Simulation summary

hexagonal AsBrTe in P6₃mc by r²SCAN+D3(BJ) => energy of formation -0.34 eV/atom
trigonal Cs₂KNb₂O₈Y in P3m1 by DFT-LDA (remark: doubtful: it includes the strain energy of another functional's geometry) => energy of formation -2.93 eV/atom
tetragonal Cs₂O₄Te in I4̄2m by r²SCAN+D3(BJ)-ATM => energy of formation -1.48 eV/atom
Hf4AuSnN2 in P-6m2 by OFR2 => energy of formation -1.21 eV/atom
WV3N4 in Pmm2 by optB88-vdW (remark: doubtful: it includes the strain energy of another functional's geometry) => energy of formation -1.17 eV/atom
tetragonal Cu₅GaZr in P4/mmm by DFT (PBEsol) => energy of formation 0.12 eV/atom
tetragonal Br₂CaI₂Rb₂ in I4/mmm by rev-vdW-DF2 => energy of formation -2.05 eV/atom
trigonal ordered Ga₀.₅Al₀.₅As₀.₂₅Sb₀.₇₅ in P3m1 by vdW-DF3-opt2 => energy of formation -0.17 eV/atom
Sc2PSb in P4/mmm by hybrid DFT (HSE06) => energy of formation -1.29 eV/atom
tetragonal CGePbSn in P4̄m2 by hybrid DFT (HSE06) => energy of formation 0.84 eV/atom
tetragonal Co₂Si₂Zn in P4/mbm by DFT (r2SCAN) => energy of formation -0.20 eV/atom
Y3CuZn2 in P-3m1 by PET-OMAD-S (machine-learned potential) => energy of formation -0.31 eV/atom